Simulation summary

| Crystal | Space group | Theory | T_vis of a 10 nm film [%] | Spectral width of the hyperbolic regime [eV] | avg. Im ε_inter for λ from 800 to 2500 nm |
|---|---|---|---|---|---|
| hexagonal close-packed zinc | - | DFT (r2SCAN) | 6 | 0.24 | 12 |
| BaSr₂In₂ | P4/mbm | DFT (r2SCAN) | 47 | 0.00 | 27 |